Computed values

Compound	Space group	Case	Theory	Remark	Result
Al1 Fe6 Ge1	No. 123	-	HSE06	-	theoretical band gap 0.00 eV
Au1 In4 La12 Pd1	No. 189	-2.25% biaxial strain in the (0001) plane	HSE06	-	theoretical band gap 0.00 eV
Ba1 Cl4 Sr1	No. 123	+1.6% biaxial strain in the (110) plane	HSE06+BSE	-	binding energy of the lowest direct exciton 0.784 eV; refractive index at 589 nm with excitons 1.848
Mg1 Pb3 S2 Se1 Te1	No. 107	-	MS1	-	theoretical smallest direct gap 0.916 eV
Na1 O6 Pb2 Sc1	No. 146	-	SevenNet-l3i5+D3(BJ) (machine-learned potential)	-	formation energy -1.72 eV per atom
CrIrGa	P3m1	-	PBEsol	doubtful	magnetic moment 0.05 μB per atom
Al3 Pd7	No. 12	-	SevenNet-l3i5 (machine-learned potential)	-	formation energy -0.75 eV per atom
CdMg5	P-62m	-	vdW-DF2	-	density of states within about 0.2 eV of the Fermi level 0.372 states/eV per atom